Compound	Symmetry	System	Theory	Remark	Result
Bi$_{15}$Sc$_{16}$AlO$_{48}$	R3, no. 146	-	r2SCANh	-	theoretical band-gap energy 4.25 eV
monoclinic NbTe2	C2/m	(20-1) surface	rev-vdW-DF2	-	E$_{vac}$ − E$_{F}$ 5.05 eV
triclinic Cu$_{5}$FeO$_{8}$	P$\bar{1}$, no. 2	-	r2SCAN+U	-	bulk modulus B 121 GPa
tetragonal GeSc$_{3}$	P4$_{2}$/n, no. 86	-	r2SCAN	the magnetic order is undecided	largest site-resolved magnetic moment 0.33 μB; magnetization 0.20 T; abs(P(E$_{F}$)) 1 %; energetic preference for ferromagnetism over the lowest-lying alternative ordering 0.0 meV per magnetic atom
SmFe2SiC(1 1 1) surface	Cmcm	-	r2SCAN	-	surface energy γ 1.97 J m⁻²
hexagonal ordered Hf$_{0.5}$Zr$_{0.5}$	P$\bar{6}$m2, no. 187	-	r2SCAN	-	total magnetic moment per atom 0.00 μB/atom
hexagonal Ho$_{5}$Tl$_{3}$	P6$_{3}$/mcm, no. 193	-	r2SCAN	-	formation enthalpy -0.44 eV per atom
monoclinic CKO$_{3}$Tl	C2/c, no. 15	-	r2SCAN+rVV10	-	formation enthalpy -1.59 eV per atom
Ti2Fe3Ir	P63/mmc	-	r2SCAN	-	largest site-resolved magnetic moment 2.57 μB; magnetization 0.75 T; abs(P(E$_{F}$)) 35 %
tetragonal ordered Mg$_{0.5}$Zn$_{0.5}$SiP$_{2}$	I$\bar{4}$, no. 82	-	the study of doping limits (r2SCAN, against HSE06's band edges)	-	E$_{CBM}$ − E$_{pin}$ for n-type doping -0.15 eV; VBM-referenced Fermi energy at the hole-doping limit 0.51 eV
Sn2SiSe6	Ibam	-	G0W0@r2SCAN, before the exciton	-	theoretical QP gap E$_{g}$ (G₀W₀, no e–h interaction) 2.28 eV
monoclinic CoFe$_{2}$Ga$_{4}$	C2/m, no. 12	-	r2SCAN	-	bulk modulus B 120 GPa